Crystal, Space group, Case, Theory, Result
HfZrO4, Pc, "Mg on Hf's site next to N on O's site, polar orthorhombic phase, Hf and Zr in alternate (001) planes, charge +2, at a 3-fold site of O, C1 symmetry", PBEsol at r2SCAN's lattice, mean N–O distance (defect N to 2 O neighbours) 1.356 Å
β-Ga2O3, -, "Mg–N complex (MgGa–NO), net charge +3, Ga and O sites with coordination numbers 6 and 3 respectively, defect symmetry C1", RPBE at r2SCAN's lattice, mean N–O distance (defect N to 2 O neighbours) 1.361 Å
baddeleyite (ZrO2), -, "Al–N complex (AlZr–NO), net charge +2, oxygen site of coordination number 3, defect symmetry C1", RPBE at r2SCAN's lattice, mean N–O distance (defect N to 2 O neighbours) 1.450 Å; mean Al–O distance (defect Al to 3 O neighbours) 1.871 Å
bixbyite Y2O3, -, "Al–N complex (AlY–NO), defect charge +4, C1 point symmetry", PBEsol at r2SCAN's lattice, mean N–O distance (defect N to 2 O neighbours) 1.351 Å; mean Al–O distance (defect Al to 3 O neighbours) 1.761 Å